the reaction of adsorbed H2O with adsorbed O to give 2 adsorbed OH on Cu(111) was studied in r2SCAN+rVV10//rev-vdW-DF2 (remark: the same calculation in rev-vdW-DF2 missed its lab check; a lower minimum lies just before the saddle; the top lies below the separated reactants or products), where its barrier height from the separately adsorbed reactants equals -0.10 eV.
CH2OH adsorbed on Ru(0001) was studied in RPBE//rev-vdW-DF2 (remark: the same calculation in rev-vdW-DF2 missed its lab check), where its ΔE_form with CH4, H2O and H2 gases as the energy reference equals 1.71 eV.
Within transition-state theory on HSE06-D3(BJ)//r2SCAN+rVV10, the reaction MoF6 → MoF5* + F* (dissociative adsorption) on clean (-111) facet of monoclinic HfO2 (1.31 nm² cell) (remark: r2SCAN+rVV10 missed its lab check on barriers; a higher saddle may lie on the way; a lower path may exist; the saddle covers only a later part of the step) is found to have a log10 of the rate constant in s⁻¹ from the start of the path at 100 °C of 0.1, a log10 of the rate constant in s⁻¹ from the start of the path at 200 °C of 2.6, a log10 of the rate constant in s⁻¹ from the start of the path at 300 °C of 4.2 and a log10 of the rate constant in s⁻¹ from the start of the path at 400 °C of 5.4.
Within r²SCAN, fcc Al Σ5 (310)[001] symmetric tilt grain boundary with Si segregant (0.99 solute atoms per nm²) (remark: this method missed its lab check) is found to have a minimum segregation energy over all sites, relative to the most stable bulk Al site (negative if bound) of -0.29 eV.
Within HSE06 on r2SCAN geometries, an In atom (bonded to 6 O; 2.61 Å from the defect) at interstitial H (charge -1; as a hydroxyl; nearest metals Zn at 2.0 Å, Zn at 2.2 Å, Zn at 2.6 Å, In at 2.6 Å and Zn at 2.7 Å) in amorphous In-Zn oxide (In:Zn = 1:3) (remark: such values missed their lab check, which had only other elements; a learned potential made the glass; it may ionize in a larger cell; metals trap two of the electrons, and in HSE06 such forms are almost never as stable as charge +1) is found to have a C_Q(¹¹⁵In) of 183 MHz.
Within scalar-relativistic CCSD(T), an isolated pair of neutral He and Mn atoms (lowest electronic state found, spin-unrestricted) (remark: unlike r2SCAN's) is found to have a number of spin-up minus spin-down electrons with the atoms 0.35 Å apart of 3.
the intermediate in the aqueous cleavage of the Si-C bond of Si(OH)3-CH3 (a cluster model of a low-k organosilicate) by F⁻ (3 further explicit waters, etchant at 1 mol/L, associative path; at this point: adduct) was studied in B3LYP-D4/C-PCM, where its r(Si–C_leaving) equals 1.880 Å, its length of the new Si-F bond equals 1.800 Å and its angle between the newly formed bond and the leaving-group bond equals 91 degrees.
Within LAK on r2SCAN geometries, an O atom (bonded to 3 In and 1 Zn at 1.98 to 2.22 Å) in amorphous In-Zn-O with In:Zn = 2:1 (defect-free, quenched sample 2) (remark: such values missed their lab check; a learned potential made the glass) is found to have an oxygen-17 quadrupolar coupling C_Q of -1.63 MHz.
Within transition-state theory on rev-vdW-DF2//r2SCAN+rVV10, the reaction O-H* + MoCl5 → O-MoCl4* + HCl at a full inhibitor layer of bis(dimethylamino)dimethylsilane (bound by SiMe2(NMe2)2 + H* → SiC4H12N* + C2H7N; 2.3 per nm²) on hydroxylated monoclinic ZrO2(-111), with 4.5 bridging OH per nm² (1.33 nm² cell, gas at 10 Pa) (remark: not checked against measurements; a structure isn't fully relaxed; from a constrained structure, not a true saddle; the reference layer relaxed to a lower form; with estimated vibrations) is found to have an activation energy of the reaction from the adsorbed state, from the local Arrhenius slope at 400 °C of 3.41 eV, a log10 of the forward rate constant from the adsorbed state (s⁻¹) at 400 °C of -13.2 and a log10 of the reactive sticking probability at 400 °C of -27.9.
Within PBEsol (partly with r2SCAN force constants) + T-matrix and Boltzmann transport, Pb_Al in α-aluminium oxide (charge +1, no free-carrier scattering, averaged over directions) (remark: the same calculation in r2SCAN missed its lab check on dopants that give free carriers; the defect's scattering is probably a little low; may not be converged in the phonon mesh) is found to have a defect concentration for a 10% reduction in lattice thermal conductivity at 300 K of 1.3e+19 cm⁻³ and a defect concentration for a 50% reduction in lattice thermal conductivity at 300 K of 2.5e+20 cm⁻³.
the gas-phase ion-pair formation e⁻ + GaMe2(NCO) → GaMe(NCO)⁺ + CH3⁻ + e⁻ was studied in r2SCAN-D4//ωB97X-D3(BJ) (remark: not checked against measurements), where its minimum energy thermochemically required for the reaction at 0 K equals 10.13 eV.
The C_i-C_i complex in diamond (carbon) (charge +1, spin 1/2, about C2h symmetry, nucleus: C with 4 C at 1.41 to 1.60 Å, 1.98 Å from the atom with the most spin, mean of 2 alike) was studied in r2SCAN on HSE06 geometries, where its Voronoi spin population of the atom equals 0.021 electrons.
the gas-phase dissociative electron attachment e⁻ + PhNMe2 → Ph⁻ + NMe2 (parent molecule: N,N-dimethylaniline) was studied in ωB97M-V//ωB97X-D3(BJ) (remark: not checked against measurements), where its minimum energy thermochemically required for the reaction at 0 K equals 2.88 eV.
Within ωB97M-V//ωB97X-D3(BJ), the gas-phase dissociative ionization e⁻ + MnMe(CO)4 → MnMe(CO)3⁺ + CO + 2 e⁻ (remark: not checked against measurements; far from the other functionals; a ground state's spin is unsure) is found to have a minimum energy thermochemically required for the reaction at 0 K of 7.62 eV.
Within HSE06 on r2SCAN geometries, a Zn atom (bonded to 5 O; 1.96 Å from the defect) at an O vacancy (charge +2; the missing O was bonded to 2 In, 1 Ga and 1 Zn; nearest metals Zn at 2.0 Å, In at 2.4 Å, Ga at 2.6 Å, In at 2.8 Å and Zn at 3.2 Å) in amorphous InGaZnO4 quenched at 3 K/ps (remark: such values missed their lab check; a learned potential made the glass) is found to have a ⁶⁷Zn quadrupolar coupling constant C_Q of 24.9 MHz.
Within r²SCAN, an In atom (bonded to 5 O; 3.79 Å from the defect) at an O vacancy (charge 0; the missing O was bonded to 2 In and 2 Zn; nearest metals In at 1.4 Å, Zn at 2.2 Å, Zn at 2.6 Å, Zn at 2.6 Å and In at 2.7 Å) in amorphous InGaZnO_x (In/Ga/Zn molar ratio 5/1/6) (remark: not checked against measurements; a learned potential made the glass; with the core hole its sign may differ) is found to have an initial-state ΔBE(In 1s) vs. the In mean in the defect-free film of 0.11 eV and an initial-state ΔBE(In 1s) vs. the same atom without the defect of 0.14 eV.
Within scalar-relativistic Hartree-Fock, the Sr–Zr pair (neutral atoms, isolated) (lowest electronic state found, relative to the separate atoms) (remark: not checked against measurements) is found to have a pair potential V(r) at r = 0.7 Å of 761.2 eV, a pair potential V(r) at r = 0.8 Å of 485.2 eV, a pair potential V(r) at r = 0.9 Å of 318.0 eV, a pair potential V(r) at r = 1 Å of 211.8 eV, a pair potential V(r) at r = 1.1 Å of 143.2 eV and a pair potential V(r) at r = 1.2 Å of 96.71 eV.
The reaction [C4H9O3P]H* + MoO2Cl2 → [C4H9O3P]MoO2Cl* + HCl at a full inhibitor layer of butylphosphonic acid (bound by BuPO3H2 + OH* → PC4H10O3* + H2O; 3.4 per nm²), less one molecule per cell, on amorphous SiO2 with 4.1 OH per nm² (1.45 nm² cell) was studied in rev-vdW-DF2//r2SCAN+rVV10 (remark: not checked against measurements; a chelated product may be lower; one patch of a glass that a learned potential made; the slab has a lower form), where its reaction energy to the adsorbed products, relative to the separated reactants equals -0.53 eV and its reaction energy from the separated reactants to the separated products equals -0.07 eV.
MoO2Br2 adsorbed on the Si-terminated (10-11) surface of hexagonal MoSi2 was studied in detailed balance with unit sticking on rev-vdW-DF2 (remark: this method missed its lab check on binding energies), where its base-10 logarithm of the desorption rate constant in s⁻¹ at 200 °C equals -17.1, its base-10 logarithm of the desorption rate constant in s⁻¹ at 300 °C equals -11.0 and its base-10 logarithm of the desorption rate constant in s⁻¹ at 400 °C equals -6.7.
CH4 on Si-terminated NbSi2(10-12) was studied in rev-vdW-DF2 (remark: this method missed its lab check on binding energies), where its adsorption free energy in the harmonic approximation at 200 °C and 10 Pa equals 0.67 eV, its adsorption free energy in the harmonic approximation at 300 °C and 10 Pa equals 0.82 eV and its adsorption free energy in the harmonic approximation at 400 °C and 10 Pa equals 0.97 eV.
Within ωB97M-V/SMD//B3LYP-D4, the intermediate in the aqueous cleavage of the Si-O bond of Si(OH)3-OH by H2F3⁻ (3 further explicit waters, etchant at 1 mol/L, associative path; at this point: adduct) is found to have a WBI of the Si–O bond to the leaving group of 0.39, an IAO-derived charge of the silicon center of 1.92 e, an IAO atomic charge on the departing O atom of -0.73 e and a Si-F Wiberg bond order (new bond) of 0.51.
an isolated Re atom on unsupported graphene with a 21.8° tilt GB made up of five- and seven-membered rings was studied in RPBE on r2SCAN+rVV10 geometries (remark: not checked against measurements; assumes that the spin changes freely), where its through-sheet diffusion barrier from where the atom lands equals 2.45 eV.
the gas-phase reaction Fe(chd)(CO)3 → Fe(CO)3 + chd (chd: 1,3-cyclohexadiene) was studied in ωB97M-V//PBE0-D3(BJ) (remark: not checked against measurements; unsure, as CCSD(T) disagrees), where its bond-breaking enthalpy at 298 K equals 229.3 kJ/mol, its reaction free energy at 298 K and 1 bar equals 162 kJ/mol, its reaction free energy at 500 K and 1 bar equals 115 kJ/mol and its reaction free energy at 700 K and 1 bar equals 69 kJ/mol.
Within ωB97M-V//ωB97X-D3(BJ), gaseous HfCl2(NHtBu) (name: (tert-butylamido)dichlorohafnium) (remark: not checked against measurements) is found to have an adiabatic electron affinity of 0.89 eV.